Simulation summary

1. Pb2CdSnSe4 (P2/m), neutral Se-on-Cd antisite, 32-atom cell, from the pure elements: MS1 (remark: doubtful: it includes the strain energy of another functional's geometry) formation energy 1.83 eV
2. Sr3NiAg (P-1), neutral Ni vacancy, 30-atom cell, from the pure elements: DFT-HSE06 (remark: doubtful: it includes the strain energy of another functional's geometry) formation energy 0.24 eV
3. Pt13Ni3 (Amm2), neutral Ni vacancy (next to 1 Ni and 11 Pt), 32-atom cell, Ni-rich: DFT-r2SCAN (remark: doubtful) formation energy 1.16 eV
4. CaPdGa11 (P-1), neutral Ga vacancy (12-fold site), 26-atom cell, from the pure elements: r2SCAN+SOC (remark: doubtful: it includes the strain energy of another functional's geometry) formation energy -0.19 eV